DFT results

| formula | symmetry | theory | incompressibility [GPa] |
|---|---|---|---|
| tetragonal In8AgSr2 | P4/mmm | DFT-r2SCAN | 41 |
| orthorhombic In2PtYb | Cmcm | DFT-r2SCAN | 85 |
| orthorhombic PtNi | Pmma | DFT-r2SCAN | 220 |
| monoclinic PtNiY2O6 | P2_1/c | r2SCAN+U | 190 |